DFT results

Ga5AgCa2 in Cmcm, No. 63 | r²SCAN | ρ × λ (worst axis): 41.1 ×10⁻¹⁶ Ω m²
YBa3B24 in P4/mmm, No. 123 | r²SCAN | interband imaginary permittivity ε″ at 3 eV: 5.8 | interband imaginary permittivity ε″ at 5 eV: 8.6
Cs2Nb3F9 in C2/m | r²SCAN | V/N: 20 Å3/atom
LaBaCl5 in C2/c, No. 15 | r²SCAN+rVV10 | K_0: 41 GPa
YHfCu2Ga2 in P-6m2 | r²SCAN | interband imaginary permittivity ε″ at 0.5 eV: 78 | interband imaginary permittivity ε″ at 0.75 eV: 37 | interband imaginary permittivity ε″ at 1 eV: 22 | interband imaginary permittivity ε″ at 1.25 eV: 22 | interband imaginary permittivity ε″ at 1.5 eV: 22 | interband imaginary permittivity ε″ at 2 eV: 15
KGaSi3O8 in P-1 | r²SCAN shifted to the HSE06 gap | refractive index n (λ → ∞): 1.53 | optical dielectric constant: 2.33 | real part of the complex refractive index at 589 nm: 1.54 | Δn(λ → ∞): 0.007 | Δn at 589 nm: 0.008 | ν_d: 77; vs experiment: KGaSi3O8 (phase not stated): refractive index 1.533 (at 589 nm, least principal value)
Sn2InPtBa in Imm2, No. 44 | r²SCAN | shear modulus G: 26.1 GPa | E: 69.0 GPa | negative ratio of transverse to axial strain: 0.32 | theoretical density: 8.39 g/cm3 | bulk modulus (K): 64.6 GPa | universal anisotropy index A^U: 0.06
GaZnCu2 in Pmmn, No. 59 | r²SCAN | K_0: 129 GPa
Cs3GeTe3 in C2/c, No. 15 | r²SCAN+rVV10 | K_0: 13 GPa
CaTlCsBr6 in P312, No. 149 | r²SCAN+rVV10 | hull distance: 49 meV per atom | atomisation energy per atom: 3.05 eV atom⁻¹ | theoretical density: 3.92 g/cm3 | formation energy with SOC: -1.461 eV atom⁻¹
C4H16I4N2O2Sn in P21/c, No. 14 | r²SCAN+rVV10 | theoretical SOC-corrected minimum direct gap: 1.02 eV
ZnNi2Mg3La2 in Cm, No. 8 | r²SCAN | unscreened free-carrier plasma energy ħω_p: 3.22 eV | lowest bare plasma energy over all polarisations: 2.34 eV | energy of the lowest-lying plasmon: 11.87 eV | localised surface plasmon Q factor (−ε_1/ε_2) for 633 nm light: 0.12 | solar absorptance α_s (opaque): 39 % | VLT (10 nm film): 20 %